crystal & space group & case & method & remark & result \\
\hline
RhAl (rhodium aluminide) & Pm-3m & randomly placed Ti atoms on Al sites, c = 11.8/100 per lattice site, or 24% relative to Al sites only, static ions, directional average & r2SCAN + Kubo-Greenwood on PBEsol geometries & - & electrical resistivity in the T → 0 limit 92.2 micro-ohm cm; ρ_res/c (c = defect concentration) 7.8 μΩ cm per % of sites \\
NiAl (nickel monoaluminide) & Pm-3m & randomly placed In atoms on Al sites, c = 6.1/100 per lattice site, or 12% relative to Al sites only, static ions, directional average & r2SCAN + Kubo-Greenwood on PBEsol geometries & the extrapolation to zero broadening is over 20% unsure & electrical resistivity in the T → 0 limit 3.0 micro-ohm cm; ρ_res/c (c = defect concentration) 0.49 μΩ cm per % of sites \\
Co2Si (dicobalt silicide) & Pnma & randomly placed interstitial O atoms, c = 3.1/100 per lattice site, FM starting guess, static ions, averaged over current directions, 1/ρ = 1/ρ_↑ + 1/ρ_↓ & LDA + Kubo-Greenwood on PBEsol geometries & not checked against measurements; may be somewhat high, as the method gives the perfect crystal a resistivity too; spin mixing could raise it; unreliable and perhaps mostly an artifact, as the method gives even the perfect crystal a sizable resistivity; the host has few or slow carriers, so it may be off severalfold; any ferromagnetism of this host is weak, and may not be real & electrical resistivity in the T → 0 limit 128 micro-ohm cm; ρ_res/c (c = defect concentration) 41 μΩ cm per % of sites \\
Ru (elemental ruthenium) & P6_3/mmc & randomly placed I atoms on Ru sites, N_defects/N_sites = 6.2/100, static ions, directional average & PBEsol + Kubo-Greenwood & - & electrical resistivity in the T → 0 limit 56.9 micro-ohm cm; ρ_res/c (c = defect concentration) 9.1 μΩ cm per % of sites \\
Al3Zr & Pm-3m & antisite disorder, long-range order parameter 0.00, where 1 is ordered and 0 random, atoms at rest, averaged over directions & PBEsol + Kubo-Greenwood & not checked against measurements; the lattice partly rebuilt itself on relaxing; a cell changed shape, which a film might not allow & electrical resistivity in the T → 0 limit 148 micro-ohm cm \\
CoSi (cobalt monosilicide) & P2_13 & randomly placed interstitial O atoms, c = 6.2/100 per lattice site, FM starting guess, static ions, averaged over current directions, 1/ρ = 1/ρ_↑ + 1/ρ_↓ & LDA + Kubo-Greenwood on PBEsol geometries & not checked against measurements; spin mixing could raise it; unreliable and perhaps mostly an artifact, as the method gives even the perfect crystal a sizable resistivity; the host has few or slow carriers, so it may be off severalfold & electrical resistivity in the T → 0 limit 419 micro-ohm cm; ρ_res/c (c = defect concentration) 67 μΩ cm per % of sites \\
TiSi (titanium monosilicide) & Pnma & randomly placed Si vacancies, 6.2 per 100 lattice sites, i.e. 12% of the Si sublattice, ferromagnetic initialization, static lattice, directionally averaged, two-current model & r2SCAN + Kubo-Greenwood on PBEsol geometries & spin mixing could raise it; may be somewhat high, as the method gives the perfect crystal a resistivity too; the host has few or slow carriers, so it may be off severalfold; this functional tends to overestimate metals' moments; relaxed without spin & electrical resistivity in the T → 0 limit 158 micro-ohm cm; ρ_res/c (c = defect concentration) 25 μΩ cm per % of sites \\
ZrSi2 (zirconium disilicide) & Cmcm & antisite disorder, S_LRO = 0.76, versus 1 for the ordered crystal and 0 for random site occupancy, static ions, orientational average & PBEsol + Kubo-Greenwood & not checked against measurements; the lattice partly rebuilt itself on relaxing & electrical resistivity in the T → 0 limit 195 micro-ohm cm \\